DFT-HSE06 predicts that Sr2RaSe3 (#164) (+2% biaxial strain in the (11-20) plane) has a calculated energy gap of 3.0 eV.
PET-OMAD-S (machine-learned potential) gives Ga2In2SbAs3 (#99) (remark: doubtful: the cell and its end members may not have kept one structure) a ΔH_mix relative to InGaSb2 (P4/nmm) and InGaAs2 (P4/nmm) of 0.025 meV atom⁻¹.